r²SCAN run on AgAu7Bi2In2 (C2/m) finished: calculated band gap with SOC = 0.00 eV
r2SCAN+rVV10 run on C15H16O4S (P-1) finished: elastic stiffness constant C24 = -0.3 GPa, elastic stiffness constant C25 = 1.9 GPa, elastic stiffness constant C26 = -2.1 GPa, elastic stiffness constant C34 = -2.3 GPa, elastic stiffness constant C35 = 0.8 GPa, elastic stiffness constant C36 = -2.1 GPa